Calculated properties

Compound	System	Method	Sc-N Wiberg bond order (bond to the leaving group)	IAO partial charge of the central Sc [e]	IAO atomic charge on the departing N atom [e]	Wiberg bond order of the Sc–F bond being formed
first transition state (TS1) in the aqueous reaction of F⁻ with ScCl₂(H₂O)-NHSc(OH)₂(H₂O) (ScN model cluster, Sc-N scission)	3 further explicit waters, etchant at 1 mol/L, a path on which the metal first binds the new group; at this point: Sc-F forms	ωB97M-V/SMD//B3LYP-D4	0.50	1.18	-1.01	0.09